Calculated properties

Y₀.₆Ta₀.₄O₁.₉/GaN gate stack by dielectric-dependent PBE0 (remark: a learned potential made the glass) -> calculated energy gap of the insulator 5.841 eV
Al₀.₆Nb₀.₄O₁.₉/GaN gate stack by dielectric-dependent PBE0 (remark: a learned potential made the glass) -> calculated energy gap of the insulator 6.285 eV
SiₓHf₁₋ₓO₂ (x = 0.9)/SiGe gate stack by dielectric-dependent PBE0 (remark: a learned potential made the glass; this method failed its lab check) -> calculated energy gap of the insulator 9.132 eV
Ti₀.₈Al₀.₂O₁.₃₈N₀.₃₅/GaN gate stack by dielectric-dependent PBE0 (remark: a learned potential made the glass) -> calculated energy gap of the insulator 3.684 eV
Sm₀.₉Nb₀.₁O₁.₁₆N₀.₂₉/GaN gate stack by dielectric-dependent PBE0 (remark: a learned potential made the glass; 4f levels left out) -> calculated energy gap of the insulator 3.855 eV
HfₓSi₁₋ₓO₂ (x = 0.8)/Si₃Ge gate stack by dielectric-dependent PBE0 (remark: a learned potential made the glass; this method failed its lab check) -> calculated energy gap of the insulator 6.599 eV
amorphous Al0.8La0.2O1.5 on Ge by dielectric-dependent PBE0 (remark: a learned potential made the glass; this method failed its lab check) -> calculated energy gap of the insulator 6.725 eV
amorphous Sr0.6Zn0.4O1 on monolayer MoSe2 by dielectric-dependent PBE0 (remark: a learned potential made the glass; this method failed its lab check) -> calculated energy gap of the insulator 4.112 eV
Hf₀.₉Sr₀.₁O₁.₆₃N₀.₁₈/4H-SiC gate stack by dielectric-dependent PBE0 (remark: a learned potential made the glass) -> calculated energy gap of the insulator 5.286 eV
Zr₀.₇Sr₀.₃O₁.₂₄N₀.₃₁/GaN gate stack by dielectric-dependent PBE0 (remark: a learned potential made the glass) -> calculated energy gap of the insulator 4.446 eV
Si₃N₄/Si gate stack by dielectric-dependent PBE0 (remark: a learned potential made the glass; this method failed its lab check) -> calculated energy gap of the insulator 4.655 eV
Ti₀.₈Ta₀.₂O₂.₁/4H-SiC gate stack by dielectric-dependent PBE0 (remark: a learned potential made the glass) -> calculated energy gap of the insulator 4.865 eV